Calculated properties

Task: estimate the r²SCAN+rVV10 result for the silver protactinium selenide AgPaSe₃ in C2/m.
Answer: electron effective mass m* 9.20 m0

Q: What does r²SCAN+rVV10 give for Ca₄Sb₂N in I4/mmm?
A: The optical dielectric constant (real part, 633 nm) is 3.8 and the imaginary part of the dielectric function at 633 nm is 0.23.

Task: estimate the DFT (r2SCAN) result for La₂Ag₆In intermetallic in P3̄m1.
Answer: CIE L* 83, colour parameter a* 0.00, b* 9 and metric chroma C*ab 9

Task: estimate the DFT (r2SCAN) result for the lanthanum rhodium oxide La₃RhO₇ in Cmcm.
Answer: average on-site plus induced spin moment μs per Rh 2 Bohr magnetons